Calculated properties

[r²SCAN shifted to the HSE06 gap] cesium octahydridotriborate (Cmcm): real part of the refractive index for E ∥ a at 589 nm = 1.59, refractive index along the b axis at 589 nm = 1.63, n_c(589 nm) = 1.66